crystal, system, theory, remark, result
Σ21 (111) twist grain boundary in fcc Ir, -, DFT-PBEsol, not checked against measurements, work of separation 4.45 J/m^2
the Σ99 (771)[1-10] symmetric tilt grain boundary in fcc Au, -, RPBE, not checked against measurements; a lower structure may exist; the work of separation may be too high; may not be converged; may depend on the cell's size, work of separation 1.00 J/m^2
CsCl-type RuAl(110) with 7.9 S/nm² at its interface with another CsCl-type RuAl(110), "listed from the bottom up, close-packed rows parallel", DFT-r2SCAN, this method missed its lab check; an idealized interface; the parted faces rebuild; it has moments that may be an artifact, minimum work of separation 1.78 J/m^2
rutile TiO2 (102)[010] symmetric tilt grain boundary, -, DFT-HSE06, not checked against measurements; may depend on the cell's size, work of separation 1.59 J/m^2